Calculated properties

Within r2SCAN, the Cr3Al4(1 0 3) surface (space group I4/mmm) (terminated by a half layer of Cr, with Cr and Al beneath) is found to have a direction-averaged surface stress (tensile positive) of 1.3 N/m. the scheelite-type HfSiO4(1 0 1) surface (space group I41/a) (HfO-terminated, with O beneath, from the bulk band edges) was studied in HSE06, where its ionisation energy equals 7.38 eV.